Calculated properties

Crystal; System; Functional; Electron affinity [eV]
diaspore (HAlO2); (110) surface plane, 4.1 Å thick; PBE+D4; 2.6
tiemannite (HgSe); (110) surface plane, 6.6 Å thick; PBE; 4.7